Within r2SCAN, Hf on the Ta site (Hf_Ta) in Ta2NbIn2Se6 [No. 5] (1 out of 6) (remark: doubtful: the cells may differ in a second way, such as a distortion that only some of them made, so their differences needn't come from the stated change) is found to have a lattice constant c of 9.268 Å and a change in volume per atom of 4.538 %. In on the Au site (In_Au) in BaAuGe [No. 198] (1 out of 8) was studied in r2SCAN+rVV10, where its substitution energy equals 0.7 eV. Within PET-OMAD-S (machine-learned potential), the (100) facet of BaMgGa3 [No. 119] (film thickness 11.3 Å) is found to have a surface energy of 0.7 J/m². The (010) surface of MoNiB2 [P21/m] (9.1 Å film) was studied in r2SCAN+rVV10, where its calculated band gap equals 0.0 eV. Within r2SCAN, the (110) facet of Mg3La4Co2 [No. 10] (film thickness 13.2 Å) is found to have a work function of 2.8 eV. Mo substituting for Nb (next to 12 Nb, 1 Pd and 1 W) in Nb6WPd [I4/mmm] (1 in 24) was studied in r2SCAN, where its lattice constant a equals 4.602 Å, its lattice constant c equals 13.05 Å, its mean distance from the doped site to its 14 nearest neighbours equals 2.996 Å and its change in volume per atom equals -0.481 %. Within PBEsol, a neutral Ag-on-Ge antisite in Ag2GeTe3 [Cm] (30-atom cell) is found to have a mean outward shift of the defect site's first shell of neighbours of 0.053 Å and a largest shift of a host atom of 0.123 Å. Within HSE06, Mg6NiO8 [No. 225] (remark: doubtful) is found to have a hole mass (harmonic mean over directions) of 1.319 m_e. Re on the Nb site (Re_Nb) (7-fold site) in Nb5Se4 [No. 87] (1 out of 15) was studied in HSE06, where its density of states within about 0.4 eV of the Fermi level equals 0.412 states/eV per atom. Re on the Ge site (Re_Ge) in Ge2As2Te5 [No. 164] (dopant: Re, 12.5%) was studied in r2SCAN0 (remark: doubtful), where its calculated widest gap near the Fermi level equals 0.517 eV, its calculated gap between filled and empty levels equals 0.517 eV, its net spin moment of the cell equals 1.002 μB and its largest spin moment on one atom equals 0.859 μB. Within HSE06, a neutral vacancy on the Bi sublattice (V_Bi) in Cu3BiO4 [No. 223] (supercell of 32 atoms) is found to have a density of states within about 0.4 eV of the Fermi level of 0.358 states/eV per atom. Within SG4, a sheet of SnBiSbTe4 [P2/m] (2 layers) is found to have an electron affinity of 4.3 eV. The (001) facet of LaAuZn2 [No. 63] (film thickness 13.5 Å) was studied in HSE06, where its work function equals 3.8 eV. The (110) facet of ordered pyrite NaO2 (film thickness 7.7 Å) was studied in HSE06, where its ionization potential equals 5.1 eV. Within r2SCAN, In on the Pb site (In_Pb) (next to 5 Se and 1 Te) in Pb5Se2Te3 [No. 69] (1 out of 15) is found to have a substitution energy of 0.6 eV. Within AM05, Sr4O3 [No. 215] is found to have a formation energy of -2.3 eV per atom. RbLiBr2 [P4/nmm] was studied in r2SCAN (remark: doubtful), where its hole mass (harmonic mean over directions) equals 0.852 m_e. Ir on the Co site (Ir_Co) (12-fold site) in Co4N [No. 221] (1 out of 32) was studied in r2SCAN, where its lattice constant a equals 3.714 Å, its mean distance from the doped site to its 12 nearest neighbours equals 2.626 Å and its change in volume per atom equals 0.769 %. Within r2SCAN, Zn substituting for Fe in CrFePt6 [P4/mmm] (1 in 4) is found to have a density of states within about 0.4 eV of the Fermi level of 0.921 states/eV per atom, a spin polarisation near the Fermi level of 32.31 %, a net spin moment of the cell of 27.15 μB and a largest spin moment on one atom of 3.539 μB. Within r2SCAN, As substituting for Te in RbSbTe2 [R-3m] (1 in 14) is found to have a lattice constant a of 4.459 Å, a lattice constant c of 25.90 Å, a mean distance from the doped site to its 3 nearest neighbours of 2.785 Å and a change in volume per atom of -1.521 %. The (0001) facet of ScHf2Zr4 [No. 166] (film thickness 17.9 Å) was studied in PBEsol, where its work function equals 4.4 eV. Sr2NbSbO7 [No. 8] was studied in SevenNet-l3i5 (machine-learned potential), where its formation energy equals -2.4 eV per atom. Within r2SCAN+SOC, Pd substituting for Ag in ScAgZn2 [F-43m] (1 in 8) (remark: doubtful: it includes the strain energy of another functional's geometry) is found to have a substitution energy of -1.0 eV. Within r2SCAN, Nb on the Ta site (Nb_Ta) in TaSnPtS6 [No. 1] (1 out of 4) (remark: doubtful: the cells may differ in a second way, such as a distortion that only some of them made, so their differences needn't come from the stated change) is found to have a density of states within about 0.4 eV of the Fermi level of 0.229 states/eV per atom.